Computed values

crystal & symmetry & method & remark & E_form [eV/atom] & measured \\
\hline
trigonal Na₃ClBr₂ & P3̄m1 & LDA & doubtful: it includes the strain energy of another functional's geometry & -1.84 & - \\
rhombohedral Cu₄Co₈Sn₃Si & R3̄m & r2SCAN & doubtful & 0.13 & - \\
hexagonal Ta₄InC₂As & P6̄m2 & r2SCAN+SOC & - & -0.58 & - \\
Tl2Ga2S3Se & R3m & r2SCAN+D3(BJ) & - & -0.47 & - \\
cubic TiRhCoCd & F4̄3m & PBEsol & - & -0.30 & - \\
tetragonal CrIr₄ & I4/m & MACE-MPA-0 (machine-learned potential) & - & -0.12 & - \\
monoclinic Zr₄Te₃Se₅ & Pm & PBEsol & - & -1.10 & - \\
orthorhombic InCuPbS₃ & Cmcm & LDA & doubtful: it includes the strain energy of another functional's geometry & -0.50 & - \\
orthorhombic BePb₃S₃Se & Pmmm & PBEsol & - & -0.35 & - \\
TiGaO3 & R3c & r2SCAN & - & -2.54 & - \\
CaZrO3 & Cmcm & MACE-MPA-0+D3(BJ) (machine-learned potential) & - & -3.47 & CaZrO3 (perovskite, Pnma): formation enthalpy -1766.9 kJ/mol, or -3.6625 eV/atom (298.15 K) \\
rhombohedral Ba₂IrAu & R3m & LDA & doubtful: it includes the strain energy of another functional's geometry & -0.26 & - \\
rhombohedral Pt₂Ga₅ & R3̄m & r2SCAN+rVV10 & - & -0.48 & - \\
monoclinic Ga₈N₄P₂SbAs & Cm & r2SCAN & - & -0.15 & - \\
MgCuZn2O4 & I-42m & MACE-MPA-0 (machine-learned potential) & - & -1.57 & - \\
orthorhombic Pb₃Ni₂O₅ & Cmmm & BEEF-vdW & doubtful: it includes the strain energy of another functional's geometry & -0.86 & - \\